PBE0 predicts that Ba4 Ge1 Se1 Te4 [R3m] has a calculated min. direct gap of 2.005 eV. WC gives Al6 Ta1 Ti1 [C2/m] (remark: doubtful: it includes the strain energy of another functional's geometry) a heat of formation of -0.4 eV per atom. r²SCAN gives Cd1 Pb1 Se2 [P4/mmm] (at p = 4 GPa) a N(E) within ~0.2 eV of E$_{F}$ of 0.122 states/eV per atom. PBE+U gives Cu6 Mo1 S8 Sn1 [Pm] a calculated min. direct gap of 0.682 eV. rev-vdW-DF2 gives Mg1 O2 Pb1 [P4/nmm] a calculated E$_{g}$ of 1.8 eV. optB88-vdW predicts that ordered Hf$_{0.25}$Zr$_{0.75}$S$_{2}$ [P$\bar{4}$2m] (at p = 3 GPa) has a calculated E$_{g}$ of 1.0 eV. GGA-PBEsol gives L21-Ni$_{2}$TiAl a calculated E$_{g}$ of 0.0 eV. As measured, it has a band gap of 0 eV (Heusler, a metal, no gap). MACE-MPA-0 (machine-learned potential) gives SnSi2 [I-4m2] a bulk elastic modulus of 71 GPa. DFT-LDA gives Al1 O4 Sc1 Zn1 [R3m] ((0001) plane strained biaxially by +0.75%) a lattice strain perpendicular to the (0001) planes of -0.652 %. MACE-MPA-0 (machine-learned potential) predicts that Ge1 Sb7 [R3m] has an average volume per atom of 31 A^3/atom. SevenNet-l3i5 (machine-learned potential) predicts that Na1 O6 Sc1 Zr2 [I$\bar{4}$2m] has a heat of formation of -3.0 eV per atom. GGA-PBE predicts that rhombohedral perovskite BiAlO$_{3}$ has a calculated E$_{g}$ of 2.8 eV.